Simulation summary

Within DFT-HSE06, beta-silver orthovanadate is found to have a calculated least direct gap of 2.32 eV.